Calculated properties

Calculations on a N3≡Ga• dangling bond near the HfO2/GaN(0001) interface (0.7 Å into the GaN from interface 1, the Ga face, (0001), of GaN against HfO2, total charge 0, reaction: Ga• + HF → Ga-F + H) with RPBE (remark: one path at one site in one model; the released atom ends up bonded, not free; not checked against measurements) yield an energy of the reaction-path starting point relative to the neutral dangling bond and HF at infinite separation of 0.46 eV and a saddle-point energy relative to the neutral dangling bond and HF at infinite separation of 1.24 eV.
With r2SCAN meta-GGA, we obtain for a germanium dangling bond back-bonded to three germanium atoms near the interface of SiO2 with Ge(001) (1.1 Å into the Ge from interface 2, total charge 0, reaction: Ge• + HF → Ge-F + H) (remark: one path at one site in one model; not checked against measurements) an energy of the reaction-path starting point relative to the neutral dangling bond and HF at infinite separation of -0.40 eV, a final-state energy relative to the isolated neutral dangling bond and gas-phase HF of 1.43 eV and a ΔE(∞), reactants and products each at infinite separation of 1.50 eV.